Simulation summary

Crystal; Space group; Method; Result
beta-Ti; -; DFT-r2SCAN; "density of states within about 0.2 eV of the Fermi level 2.208 states/eV per atom; mean Fermi velocity 2.963 10⁵ m/s"
BaCrSiO5; C2/c; PBE+U; magnetic moment 0.2 μB per atom